Within transition-state theory on HSE06-D3(BJ)//r²SCAN+rVV10, the etch step (*N)2(*NH)SiF + HF(g) → (*N)(*NH)SiF2 + *NH (HF breaking the Si-N back bond (to *N)) on amorphous Si3N4 with 4.3 NH2 and 4.3 NH per nm² (at the Si that starts bonded to F at 1.61, N at 1.70, N at 1.78 and N at 1.82 Å, whose 1.78 Å bond breaks, 1.16 nm² cell) (remark: r2SCAN+rVV10 missed its lab check on barriers; a higher saddle may lie on the way; its edge-sharing tetrahedra may be unusually reactive; one patch of a glass that a learned potential made; one site of one small amorphous model; the surface is metastable, as it has a lower form) is found to have a log10 of the forward rate per vacant site (s⁻¹) from the gas at a reactant partial pressure of 1 Torr and 250 °C of -5.7 and a log10 of the forward rate per vacant site (s⁻¹) from the gas at a reactant partial pressure of 1 Torr and 600 °C of -2.6.

Within transition-state theory on rev-vdW-DF2//r²SCAN+rVV10, the etch step (*O)2SiF2 + CF4(g) → (*O)SiF3 + *OCF3 (CF4 breaking the Si-O back bond; once the site has reacted with 1 HF) on amorphous SiO2 surface with 4.1 fluorine atoms per square nanometer (Si site, starting coordination 2 F (1.56, 1.57 Å) + 2 O (1.60, 1.60 Å), rupture of the 1.60 Å bond, lateral cell area 1.45 nm²) (remark: r2SCAN+rVV10 missed its lab check on barriers; one patch of a glass that a learned potential made; one site of one small amorphous model; the surface is metastable, as it has a lower form) is found to have a log10 of the forward rate per vacant site (s⁻¹) from the gas at a reactant partial pressure of 1 Torr and 25 °C of -46.6, a log10 of the forward rate per vacant site (s⁻¹) from the gas at a reactant partial pressure of 1 Torr and 250 °C of -25.8, a log10 of the forward rate per vacant site (s⁻¹) from the gas at a reactant partial pressure of 1 Torr and 600 °C of -14.6, a log base 10 of the per-second reaction rate constant of the adsorbed species at 25 °C of -39.2 and a log base 10 of the per-second reaction rate constant of the adsorbed species at 250 °C of -17.3.

Within transition-state theory on RPBE//r²SCAN+rVV10, the etch step (*Ge)3Ge(OCH3) + HF(g) → (*Ge)2GeF(OCH3) + *GeH (HF breaking the Ge-Ge back bond) on Ge(111), with one H on each top Ge atom (1.25 nm² cell) (remark: r2SCAN+rVV10 missed its lab check on barriers) is found to have a base-10 logarithm of the forward rate per unoccupied site in s⁻¹, from the gas at 1 Torr, 25 °C of -28.5, a base-10 logarithm of the forward rate per unoccupied site in s⁻¹, from the gas at 1 Torr, 250 °C of -14.9, a base-10 logarithm of the forward rate per unoccupied site in s⁻¹, from the gas at 1 Torr, 600 °C of -7.6, a log10 of the kinetic constant in s⁻¹ for the adsorbed molecule passing over the barrier at 25 °C of -23.3 and a log10 of the kinetic constant in s⁻¹ for the adsorbed molecule passing over the barrier at 250 °C of -7.9.

Within transition-state theory on HSE06-D3(BJ)//r²SCAN+rVV10, the etch step (*Si)3SiCl + H2O(g) → (*Si)2SiCl(OH) + *SiH (H2O breaking the Si-Si back bond) on Si(111), with one Cl on each top Si atom (1.15 nm² cell) (remark: r2SCAN+rVV10 missed its lab check on barriers) is found to have a log10 of the forward rate per vacant site (s⁻¹) from the gas at a reactant partial pressure of 1 Torr and 25 °C of -34.8, a log10 of the forward rate per vacant site (s⁻¹) from the gas at a reactant partial pressure of 1 Torr and 250 °C of -18.9, a log10 of the forward rate per vacant site (s⁻¹) from the gas at a reactant partial pressure of 1 Torr and 600 °C of -10.3 and a log base 10 of the per-second reaction rate constant of the adsorbed species at 25 °C of -28.4.

The reaction Ga(CH3)3(g) → Ga(CH3)2* + CH3* (dissociative adsorption) at two atoms of one trimer (bare As and bare As) on clean InAs (111)B substrate with the (2×2) surface structure (surface cell area 1.92 nm²) was studied in transition-state theory on r²SCAN+rVV10 (remark: this method missed its lab check on barriers), where its log10 of the rate in s⁻¹ per unoccupied site for gas-phase reactant at 1 Torr crossing the barrier at 400 °C equals -7.1, its log10 of the rate in s⁻¹ per unoccupied site for gas-phase reactant at 1 Torr crossing the barrier at 550 °C equals -5.7, its log10 of the rate in s⁻¹ per unoccupied site for gas-phase reactant at 1 Torr crossing the barrier at 700 °C equals -4.7, its log10[k(400 °C)/s⁻¹], starting from the adsorbed state equals 0.8, its log10[k(550 °C)/s⁻¹], starting from the adsorbed state equals 2.9 and its log10[k(700 °C)/s⁻¹], starting from the adsorbed state equals 4.3.